1. RuIr5Ta2Ge4 [No. 139], +2.4% biaxial strain in the (001) plane, other dimensions held: PBEsol electronic density of states near the Fermi level (within about 0.4 eV) 0.568 states/eV per atom, E_strained − E_unstrained 29.55 meV/atom, average in-plane stress (σ_xx + σ_yy)/2 (tensile > 0) 12.50 GPa
2. CuPd2Ta [No. 69]: r2SCAN electronic density of states near the Fermi level (within about 0.4 eV) 0.517 states/eV per atom
3. VZr3C2P2 [No. 164]: r2SCAN+SOC electronic density of states near the Fermi level (within about 0.4 eV) 0.392 states/eV per atom
4. PtPdZr10 [No. 12]: r2SCAN+SOC electronic density of states near the Fermi level (within about 0.4 eV) 1.133 states/eV per atom
5. Hf3Ba4Te10 [No. 139]: r2SCAN electronic density of states near the Fermi level (within about 0.4 eV) 0.149 states/eV per atom
6. Ag2SiTe3 [Cm], +6.75% shear strain between [100] and [010]: HSE06 electronic density of states near the Fermi level (within about 0.4 eV) 0.249 states/eV per atom
7. Ni3GeSi2 [Pmm2]: LAK electronic density of states near the Fermi level (within about 0.4 eV) 0.277 states/eV per atom
8. Ga13P2 [No. 166]: SCAN electronic density of states near the Fermi level (within about 0.4 eV) 0.372 states/eV per atom
9. Ni4PtCoW6 [No. 38]: GAM electronic density of states near the Fermi level (within about 0.4 eV) 0.809 states/eV per atom
10. Pd5Al [Pmmn]: PBEsol electronic density of states near the Fermi level (within about 0.4 eV) 0.867 states/eV per atom, arithmetic mean of the Voigt and Reuss shear moduli 51.14 GPa, Young's modulus (Voigt–Reuss–Hill average) 141.2 GPa, ν_VRH 0.380, isotropic aggregate V_P 4.955 km s⁻¹, polycrystalline transverse sound velocity 2.177 km s⁻¹
11. VTaSnS6 [No. 149]: rev-vdW-DF2 electronic density of states near the Fermi level (within about 0.4 eV) 0.478 states/eV per atom, spin polarization near E_F 50.64 %, maximum spin magnetic moment on a single atom 1.074 μ_B
12. Rh2FeGe [No. 139], spins up-up-down: PBEsol+SOC electronic density of states near the Fermi level (within about 0.4 eV) 0.923 states/eV per atom, maximum spin magnetic moment on a single atom 2.976 μ_B, maximum on-site orbital magnetic moment (absolute value) 0.071 μ_B, relative energy ΔE (FM start = 0) 61.59 meV per Fe atom